Computed values

[r2SCAN+rVV10] ordered Hf0.5Ti2.5Te (111) surface in #115: electron work function = 3.6 eV
[r2SCAN+U] CdNiO3 in R-3: mean atomic volume = 11 Å³ per atom
[DD-RSH-CAM with spin-orbit coupling] TiRuTe in F-43m: calculated E_gap = 1.5 eV
[DFT-PBEsol] ScRhAl2 in #63: mean atomic volume = 17 Å³ per atom